1. TiCo$_4$Ga$_5$ (P4/mmm): r²SCAN Ga 4p electron count per atom (filled states) 2.4, centre of gravity of the occupied Ga 4p states with respect to the Fermi energy -4.33 eV
2. Nd$_2$GeCl$_2$ (P$\bar{3}$m1): r²SCAN+rVV10 Nd 5d electron count per atom (filled states) 1.9, Ge 4s electron count per atom (filled states) 1.4, band center ε_4s − E$_{VBM}$ of occupied Ge states -7.43 eV, Ge 4p electron count per atom (filled states) 3.2, band center ε_4p − E$_{VBM}$ of occupied Ge states -1.06 eV, Cl 3p electron count per atom (filled states) 5.4
3. Fe$_{11}$O$_{12}$ (P$\bar{1}$): r²SCAN+U Fe 3d electron count per atom (filled states) 6.1, band center ε_3d − E$_{VBM}$ of occupied Fe states -4.08 eV, O 2p electron count per atom (filled states) 5.2, band center ε_2p − E$_{VBM}$ of occupied O states -4.28 eV
4. Ti$_4$Ru$_3$Ir (Pmmm): r²SCAN Ti 3d electron count per atom (filled states) 2.8, centre of gravity of the occupied Ti 3d states with respect to the Fermi energy -3.13 eV, Ru 4d electron count per atom (filled states) 7.4, centre of gravity of the occupied Ru 4d states with respect to the Fermi energy -3.36 eV, Ir 5d electron count per atom (filled states) 8.0, centre of gravity of the occupied Ir 5d states with respect to the Fermi energy -4.18 eV
5. Sc5Rh4Cu (P4/mmm): r²SCAN Sc 3d electron count per atom (filled states) 1.8, centre of gravity of the occupied Sc 3d states with respect to the Fermi energy -2.49 eV, Rh 4d electron count per atom (filled states) 8.4, centre of gravity of the occupied Rh 4d states with respect to the Fermi energy -2.86 eV, Cu 3d electron count per atom (filled states) 9.7, centre of gravity of the occupied Cu 3d states with respect to the Fermi energy -3.26 eV
6. Tl$_4$PuS$_4$ (C2/m): r²SCAN+rVV10 S 3p electron count per atom (filled states) 4.5, band center ε_3p − E$_{VBM}$ of occupied S states -2.24 eV
7. TlAgScCl$_5$ (C2/c): r²SCAN+rVV10 Cl 3p electron count per atom (filled states) 5.5, band center ε_3p − E$_{VBM}$ of occupied Cl states -2.36 eV
8. Ru2ZnSn (Fm-3m): r²SCAN Sn 5p electron count per atom (filled states) 2.7, centre of gravity of the occupied Sn 5p states with respect to the Fermi energy -3.98 eV